Calculated properties

We ran DFT-PBE on a 2D slab of Ta$_3$CrTe$_3$Se$_5$ (remark: doubtful: it includes the strain energy of another functional's geometry) and found that its E$_{mix}$ (reference: Ta$_3$CrSe$_8$ and Ta$_3$CrTe$_8$ sheets of the same type) is 30.36 meV per atom.